First-principles data

short-circuited TiN(111)/Hf0.5Zr0.5O2(001)/TiN(111) capacitor with a polar Pca2_1 film and Ti-terminated electrodes, d = 10 cation planes, ordered cation sublattice, B1-phase TiN strained to be commensurate with the film, one domain, abrupt junctions, P referred to the cubic fluorite parent phase by r²SCAN+rVV10 (remark: the same calculation in HSE06 missed its lab check; the film became distorted at an interface) => electron barrier (interface that the polarization points toward) 0.41 eV
MgO, N replacing O next to the Mg vacancy (NO–VMg), charge +1, spin 1, about Cs symmetry, nucleus: O with 6 Mg at 2.07 to 2.15 Å, 3.95 Å from the atom with the most spin, mean of 2 alike by PBEsol on HSE06 geometries => isotropic ¹⁷O hyperfine coupling a -0.69 MHz, axial ¹⁷O hyperfine coupling b (A∥ = a + 2b) -0.50 MHz, quadrupole coupling eQVzz/h of ¹⁷O 0.53 MHz, net spin on the atom (in its Voronoi cell) 0.005 electrons
GaP, N replacing P next to the Ga vacancy (NP–VGa), charge -1, spin 1, about C3v symmetry, nucleus: Ga with 4 P at 2.34 to 2.37 Å, 2.34 Å from the atom with the most spin, mean of 3 alike by PBEsol on HSE06 geometries => net spin on the atom (in its Voronoi cell) 0.009 electrons
bimolecular surface reaction of Al(CH3)2 and MoO2I2 adsorbates to Al(CH3)2I and MoO2I adsorbates on the (111) face of molybdenum by r²SCAN+rVV10//rev-vdW-DF2 (remark: this method puts whole depositions too far uphill; a bond is so stretched that an adsorbate may be little more than its pieces; a pose with a barely broken bond is lower) => reaction energy (each species adsorbed separately) 0.37 eV
the reaction Si3H8* → SiH3SiH2SiH2* + H* on Si-terminated NbSi2(10-12) precovered with 6.5 Br per nm², 1.53 nm² cell by r²SCAN+rVV10//rev-vdW-DF2 (remark: the same calculation in rev-vdW-DF2 missed its lab check on clean surfaces' barriers; the surface itself rearranges; an adsorbed state may be short-lived; the layer rearranges into a higher form than its reference, and a lower one may exist; the barrier may be far too high, as the top wasn't joined to the reactant; getting through the layer probably has a higher barrier; no saddle, as the path falls straight to the products) => energy of the proposed path's top above the adsorbed reactant 0.53 eV, energy of the proposed path's top above the separately adsorbed products 0.85 eV
hydroxylated anatase TiO2(001) slab with 4.7 terminally bound OH per nm² of surface, surface O atom (bonded to Ti, and to Si of the adsorbate; accepting an H bond from O; 0.1 Å above the adsorbate-free surface's top heavy atom) beside the adsorbed product of the step O-H* + SiH3(NiPr2) → O-SiH3* + HNiPr2, coverage 0.78 × 10¹⁴ cm⁻² by r²SCAN ΔSCF on r²SCAN+rVV10 geometries (remark: its lab check passed, but had no case like this; the real surface's full reconstruction is left out; the product may have lower forms) => core-level O 1s binding energy (from the vacuum level of the adsorbate-free surface, calibrated to one measured line) 536.63 eV, core-level O 1s binding-energy shift (relative to the substrate's own line) 0.98 eV, initial-state part of the O 1s shift (relative to the substrate's own line) -0.01 eV, final-state (screening) part of the O 1s shift (relative to the substrate's own line) 0.99 eV
gaseous Ni(OAc)2, name: bis(acetato)nickel by binary-encounter-Bethe (BEB) theory on G0W0 levels//ωB97X-D3(BJ) (remark: not checked against measurements; a ground state's spin is unsure) => total electron-impact ionization cross section at 100 eV 18.2 Å², total electron-impact ionization cross section at 200 eV 16.0 Å², total electron-impact ionization cross section at 500 eV 10.3 Å², total electron-impact ionization cross section at 1000 eV 6.54 Å²
H at an interstitial site in amorphous Ga-Zn oxide (Ga:Zn = 1:2 at. ratio), E_F at the CBM, referenced to ½H2 by HSE06 (remark: a learned potential made the glass; the activation energy is too high, to judge by measurements) => standard deviation over samples of the lowest formation energy plus long-range migration barrier (charge +1) 0.11 eV
interstitial B near the interface of HfO2/SiO2 on Si(001) (model 2), 0.0 Å into the amorphous SiO2 from interface 3, the second interface of SiO2 with HfO2, bonded to 2 O at charge +3, bonded to 2 Hf + 1 O at charge -1 by HSE06 (remark: one site in one model) => net spin moment (charge state 0) 1 μB, length of the B atom's shortest bond, to O (charge state 0) 1.334 Å, intrinsic atomic orbital (IAO) charge of the B atom (charge state 0) -0.14 e, largest Hirshfeld spin of one atom, on B (charge state 0) 0.40 μB
α-cristobalite SiO2(101) with a single-silanol density of 4.9 nm⁻², band of the torsion of OH bonded to Si (mixed with the bend of OH bonded to Hf; one mode per cell) at the reacting site after the step O-Hf(C5H5)(OH)2* + H2O → O-Hf(OH)3* + CpH (earlier: HfCp(NMe2)3 binds at O-H and loses NMe2 as HNMe2, then H2O replaces the grafted group's NMe2 with OH, releasing HNMe2 (twice)), computational cell 1.6 nm² in area by r²SCAN+rVV10 (remark: the product may have lower forms) => share of the named motion in the band 64 %
bare (100)-oriented copper surface, Cl atom (bonded to Mo, and to 2 Cu of the surface) of intact adsorbed MoO2Cl2, coverage 0.99 × 10¹⁴ cm⁻² by PBEsol ΔSCF on r²SCAN+rVV10 geometries (remark: not checked against measurements; at best metastable, as a reacted form is lower) => core-level Cl 2p3/2 binding-energy shift (relative to Cl bonded to Mo in gaseous MoO2Cl2, after adding the adsorbate-free surface's work function) -3.41 eV
O vacancy near the interface of SiO2 on the polar faces of Al0.25Ga0.75N, 1.4 Å into the amorphous SiO2 from interface 1, the metal face, (0001), of Al0.25Ga0.75N against SiO2, total charge +1, reaction: H in the O vacancy → the vacancy + H on a nearby anion by HISS (remark: one path at one site in one model; not checked against measurements) => forward barrier 3.31 eV
gaseous Si(NEt2)2, name: bis(diethylamido)silicon by G0W0@ωB97X-D3(BJ)//ωB97X-D3(BJ) => binding energy of occupied level 13 (counted from the highest, with levels of like energy grouped) 14.5 eV, binding energy of occupied level 14 (counted from the highest, with levels of like energy grouped) 15.2 eV, binding energy of occupied level 15 (counted from the highest, with levels of like energy grouped) 16.0 eV, binding energy of occupied level 16 (counted from the highest, with levels of like energy grouped) 16.4 eV, binding energy of occupied level 17 (counted from the highest, with levels of like energy grouped) 17.4 eV, binding energy of occupied level 18 (counted from the highest, with levels of like energy grouped) 18.8 eV
H-covered Ge(110), reaction Si2H6(g) + H* → Si2H5* + H2(g) (exchange with a surface group; the molecule's Si atom gives one of its own H atoms to the leaving group, and takes the surface's) at a surface Ge atom, 1.36 nm² cell by ωB97M-V//r²SCAN+rVV10 (remark: not checked against measurements) => activation barrier (from the adsorbed state) 2.20 eV, transition-state energy (relative to the separated reactants) 1.91 eV, reverse barrier (from the adsorbed products) 2.30 eV, overall barrier (largest rise from any state to a later one, desorption included) 2.20 eV
zinc blende Zn0.67Mg0.33O with Be on 4.17% of the cation sites, stress-free, one quasi-random Zn30Mg16Be2O48 cell by PBEsol (remark: not checked against measurements) => energy relative to the wurtzite phase 21.0 meV per formula unit
wurtzite AlN (P63mc), Be on Al's site next to Ge on Al's site, charge -1, spin 1/2, about Cs symmetry, nucleus: Ge with 4 N at 1.95 to 2.00 Å, part of the defect and with the most spin by DD-PBE0 on HSE06 geometries (remark: this charge is never the stable one; the isotropic part lacks core polarization) => isotropic ⁷³Ge hyperfine coupling a -496 MHz, axial ⁷³Ge hyperfine coupling b (A∥ = a + 2b) -8.66 MHz
amorphous HfO2 on amorphous In3GaZn2O8, Hf atom (bonded to 6 O at 2.02 to 2.47 Å and 1 H at 2.33 Å; bonded to the added H; 4.5 Å into the amorphous HfO2 from the interface) at interstitial H (charge +1; 5.6 Å into the amorphous HfO2 from the interface) in a stack by HSE06 ΔSCF (remark: atoms' shifts narrowly missed their lab check; one small model of the interface; the frozen core made Hf's shifts 21% too large in test molecules) => core-level Hf 4f binding-energy shift (relative to the mean line inside the amorphous HfO2 without the defect) 0.62 eV
monoclinic ZrO2, As replacing Zr (AsZr), spin state with total moment 1 μB for defect charge -2 and 0 μB for defect charge -3 by HSE06 (remark: one charge is never the lowest (negative U); the same atoms are lower as another defect; such values missed their lab check) => relaxation energy (charge -2, from the geometry of charge -3) 1.16 eV, Huang Rhys factor (charge -2, from the geometry of charge -3) 36, effective phonon energy (charge -2, along the -2/-3 configuration coordinate) 27 meV, relaxation energy (charge -3, from the geometry of charge -2) 1.06 eV, Huang Rhys factor (charge -3, from the geometry of charge -2) 29, effective phonon energy (charge -3, along the -2/-3 configuration coordinate) 30 meV
CH3CHCHC(a) → CH2CHCHC(a) + H(a) on the Pt(111) facet by harmonic transition-state theory on RPBE//rev-vdW-DF2 (remark: the barrier may be too low, as DFT didn't follow the whole path) => log10 of the forward rate constant in s⁻¹ (200 °C) 6.7, log10 of the forward rate constant in s⁻¹ (300 °C) 7.9, log10 of the forward rate constant in s⁻¹ (400 °C) 8.7, log10 of the backward rate constant in s⁻¹ (300 °C, per site at unit coverages) 8.8
perovskite CaTiO3 with 1 Zn for Ti and 2 Ta for Ti in 8 formula units, lowest arrangement found, stress-free, space group P1, pseudocubic axes a ≤ b ≤ c by PBEsol (remark: not checked against measurements) => lattice constant a 3.828 Å, lattice constant b 3.844 Å, lattice constant c 3.858 Å, volume per formula unit 56.76 Å³, mean bond angle at the anions that join octahedra 151.6 degrees, largest deviation of a cell angle from 90° 1.5 degrees
amorphous 3:2:1 indium-gallium-zinc oxide, O atom (bonded to 1 In, 1 Ga and 2 Zn; 2.80 Å from the defect) at interstitial H (charge +1; as a hydroxyl; nearest metals Ga at 2.4 Å, Zn at 2.4 Å, Zn at 2.6 Å, In at 2.6 Å and In at 2.7 Å) by r2SCAN (remark: not checked against measurements; a learned potential made the glass; without the cell's charged background, about 0.2 eV higher per unit of positive charge; with the core hole its sign may differ) => initial-state O 1s binding-energy shift (relative to its element's mean in the defect-free film) 0.27 eV, initial-state O 1s binding-energy shift (relative to the same atom without the defect) 0.06 eV
O vacancy with added NH near the a-Al2O3/a-SiO2 interface, 1.2 angstroms inside the Al2O3 (amorphous) from interface 1 by HISS (remark: one site in one model; the passivant doesn't stay bonded at the defect; the same calculation in HSE06 missed its lab check) => transition level above valence band of amorphous Al2O3 (+2/0) 1.86 eV
hydroxylated rutile SnO2(110) slab, 4.7 terminal OH and 4.7 μ-OH per nm², In atom (in C2H6In; bonded to 2 C, and to 2 O of the surface) of the adsorbed product of the step O-H* + InMe3 → O-InMe2* + CH4, coverage 0.78 × 10¹⁴ cm⁻² by HSE06 ΔSCF on r²SCAN+rVV10 geometries (remark: its lab check passed, but had no case like this; its calibration, in a metal, may not carry over; the product may have lower forms) => core-level In 3d5/2 binding energy (from the vacuum level of the adsorbate-free surface, calibrated to one measured line) 449.91 eV
third intermediate in the aqueous oxidation of the Ge-Sn bond of GeF3-SnH3 (a cluster model of GeSn) by HO2⁻, 3 further explicit waters, etchant at 1 mol/L, multistep oxidation; at this point: adduct by ωB97M-V/SMD//B3LYP-D4 => Ge-Sn Wiberg bond order (bond to the leaving group) 0.87, intrinsic atomic orbital charge on the central Ge 1.34 e, intrinsic atomic orbital charge on the leaving Sn 0.54 e, Ge-O Wiberg bond order (new bond) 0.67